DFT results

compound; symmetry; system; functional; remark; result; experimental value
SnSiGe2; P3m1; -1.5% biaxial strain in the (0001) plane; PET-OMat-S (machine-learned potential); -; "E(ε) − E(0) 4.572 meV per atom; direction-averaged in-plane stress σip (positive for tension) -1.932 GPa"; -
rhombohedral Al3GaIn3Sb7; R3m, no. 160; -; MACE-MPA-0 (machine-learned potential); -; lowest optical phonon frequency at Γ (imaginary shown as negative) 21.91 cm-1; -
wurtzite InN; P63mc; +3% biaxial strain in the (0001) plane, other dimensions held; MACE-MPA-0 (machine-learned potential); -; lowest optical phonon frequency at Γ (imaginary shown as negative) 93.48 cm-1; -
Na4MoWO8; F-43m; +1.2% uniaxial strain along [110]; r2SCAN meta-GGA; doubtful; directionally averaged hole effective mass (harmonic mean) 5.798 m_e; -
Li2IrReO6; R3; -1% biaxial strain in the (0001) plane; GGA-PBEsol; -; volume per atom 10 Å³ per atom; -
monoclinic HfSn3O8; C2/m, no. 12; -; PBE0@PBE; -; theoretical band-gap energy 4.1 eV; -
Al2SeS; R3m; at 4.5 GPa; r2SCAN+rVV10; -; volume per atom 21 Å³ per atom; -
orthorhombic AlGaP2; Pmc21, no. 26; +2.4% uniaxial strain parallel to [001]; GGA-PBEsol; -; "length of lattice vector a 3.833 Å; b-axis length 6.631 Å; cell length c 6.484 Å; ρ 3.197 g cm⁻³; average nearest-neighbor distance ⟨dNN⟩ 2.364 Å; shortest P–neighbor distance in the first coordination shell 2.361 Å"; -
trigonal AlGaN2; P3m1, no. 156; -; GGA-PBEsol; -; directionally averaged hole effective mass (harmonic mean) 0.620 m_e; -
trigonal ZnHgSe2; P3m1, no. 156; -; Stillinger-Weber (force field); -; volume per atom 25 Å³ per atom; -
rhombohedral bismuth iron oxide; R3c, no. 161; (0001)-plane biaxial strain: +1%; MACE-MPA-0 (machine-learned potential); not the ground state; "E(ε) − E(0) 2.342 meV per atom; direction-averaged in-plane stress σip (positive for tension) 2.814 GPa"; -
Hf2ZrSiO8; I-4m2; -; GGA-PBE; -; volume per atom 12 Å³ per atom; -
InAlPSb; P3m1; -2% biaxial strain in the (11-20) plane; GGA-PBE; -; relative change in the (11-20) interplanar spacing 1.630 %; -
YGa2AlN4; Pm; -; PET-OMAD-S (machine-learned potential); -; ΔHf -1.0 eV atom⁻¹; -
tetragonal ZnMg4O5; I4/m, no. 87; -; PBE+D3(BJ); doubtful; directionally averaged hole effective mass (harmonic mean) 2.551 m_e; -
T2-Ta5B2Si; -; -; PET-OMat-S (machine-learned potential); -; "c44 192.2 GPa; Poisson's ratio from the Hill-averaged bulk and shear moduli 0.212; longitudinal sound velocity vl (polycrystalline) 5.828 km/s; aggregate shear-wave velocity VS 3.522 km/s; ΘD (elastic) 479.6 K"; -
monoclinic Ge5Si7; Cm, no. 8; -; PET-MAD-S 1.6 (machine-learned potential); -; ΔHf 0.0 eV atom⁻¹; -
tetragonal TlNaSe2; I-4m2, no. 119; -; DFT-LDA; without LO-TO splitting; ω_max(Γ) 241 cm-1; -
trigonal PdNa2C2; P-3m1, no. 164; (0001)-plane biaxial strain: +1.2%; GGA-PBEsol; -; lowest optical phonon frequency at Γ (imaginary shown as negative) 84.27 cm-1; -
orthorhombic ZnMgO2; Pmn21, no. 31; under uniaxial strain of +3% in the [010] direction, other dimensions fixed; GGA-PBE; -; "average nearest-neighbor distance ⟨dNN⟩ 1.988 Å; shortest O–neighbor distance in the first coordination shell 1.987 Å; longest O bond length in the first coordination shell 2.070 Å"; -
monoclinic CrHfO5; C2, no. 5; external pressure of 8 GPa; GGA-PBEsol; doubtful; "length of lattice vector a 12.31 Å; b-axis length 4.613 Å; cell length c 5.395 Å; ρ 6.903 g cm⁻³; average nearest-neighbor distance ⟨dNN⟩ 1.778 Å; average distance from the Cr site to its 6 nearest neighbors 1.853 Å"; -
MoS2; -; sheet; PBE0@PBE; -; electron affinity χ 3.4 eV; -
monoclinic Co4YLaP4; C2/m, no. 12; AFM stacking of FM (110) layers; GGA-PBE; -; "ρ 6.739 g cm⁻³; average nearest-neighbor distance ⟨dNN⟩ 2.385 Å"; -
GeSiO4; C2; -0.8% biaxial strain in the (001) plane; DFT-LDA; -; "longest Si bond length in the first coordination shell 1.628 Å; relative change in the (001) interplanar spacing 0.257 %"; -
cubic dipotassium hexachlorotungstate; Fm-3m, no. 225; external pressure of 1 GPa; GGA-PBE; -; volume per atom 26 Å³ per atom; -
AsVSe2Te2; P2/m; -; PBE+D3(BJ); -; "ρ 6.358 g cm⁻³; average nearest-neighbor distance ⟨dNN⟩ 2.570 Å; length of lattice vector a 5.863 Å; b-axis length 3.544 Å; cell length c 6.778 Å; lattice angle β of the conventional cell 91.97 degrees"; -
rhombohedral Al2TeSe; R3m, no. 160; -; PBE+D3(BJ); -; bulk modulus B 28 GPa; -
tetragonal Zn2MnS3; I-4m2, no. 119; -; MACE-MPA-0 (machine-learned potential); -; ΔHf -0.7 eV atom⁻¹; -
Mg2CdZnO4; P4/mmm; -; PW91; -; ΔHf -2.0 eV atom⁻¹; -
monoclinic PbSrRb2Br6; P21/c, no. 14; -3.6% uniaxial strain parallel to [100]; GGA-PBE; -; "longest Rb bond length in the first coordination shell 4.136 Å; average transverse strain 0.902 %"; -
Ti4Si3Ge; P2/m; -; GGA-PBE; -; "length of lattice vector a 4.374 Å; b-axis length 3.653 Å; cell length c 7.592 Å; ρ 4.785 g cm⁻³; average nearest-neighbor distance ⟨dNN⟩ 2.620 Å; lattice angle β of the conventional cell 94.67 degrees"; -
SnSe2; I-42d; -; GGA-PBEsol; -; "ρ 5.082 g cm⁻³; average nearest-neighbor distance ⟨dNN⟩ 2.553 Å; length of lattice vector a 5.786 Å; cell length c 10.80 Å; average distance from the Se site to its 2 nearest neighbors 2.553 Å"; SnSe2 (trigonal, P-3m1): density = 6.01 g/cm³